Computed values

Formula, Symmetry, System, Functional, Remark, E_surf [J/m2]
hexagonal MnGe, P63/mmc, (10-12) surface plane, r²SCAN, -, 1.26
orthorhombic PbZn2O4, Imma, (110) surface plane, r²SCAN, may be polar, 1.07
tetragonal Ag2HgGeTe4, I-4, (101) surface plane, r²SCAN+rVV10, -, 0.34
cubic ZrTiMn2, Fm-3m, (110) surface plane, r²SCAN, -, 1.49